First-principles data

When the gas-phase dissociative ionization e⁻ + RhCp(CO)(thf) → RhCp(CO) + THF⁺ + 2 e⁻ (thf: tetrahydrofuran) is calculated with PBE0-D3(BJ)//ωB97X-D3(BJ) (remark: not checked against measurements; a ground state's spin is unsure), the thermochemical threshold energy at 0 K is 10.01 eV.